DFT results

reaction Zr(cyclo[C(CH3)CHCCHCH])* → Zr* + cyclo[C(CH3)CHCCHCH]* on Al-terminated D023-ZrAl3(110); optB88-vdW//rev-vdW-DF2 (remark: this method puts whole depositions too far uphill); surface reaction energy ΔE, each adsorbate in its own cell 1.62 eV